DFT results

NbPd2 [Immm], at 9 GPa by hybrid DFT (HSE06) → density of states within about 0.2 eV of the Fermi level 0.467 states/eV per atom, mean Fermi velocity 7.078 10⁵ m/s
NaCuS [P6_3/mmc] by hybrid DFT (HSE06) → theoretical band gap 1.56 eV
Co3AlCu2 [Amm2] by hybrid DFT (HSE06) (remark: doubtful: it includes the strain energy of another functional's geometry) → formation energy -0.09 eV per atom
Ag2CaGe [Fm-3m] by DFT (PBEsol) (remark: without LO-TO splitting) → highest zone-center phonon 212 cm⁻¹
Tl2SCl4Br2 [I4/mmm], on the lattice of Cs2SCl4Br2 by HLE16 → electron effective mass 1.44 electron masses
Cu4BeZnGe2Se6Te2 [Pm], -1.6% (001) biaxial strain by hybrid DFT (HSE06) → theoretical band gap 0.53 eV
WNi7 [P-6m2] by DFT (r2SCAN) → lowest optical phonon at the zone centre (negative if imaginary) 109.4 cm⁻¹
Na2MgSnS4 [I-42m] by DFT (LDA) → formation energy -1.05 eV per atom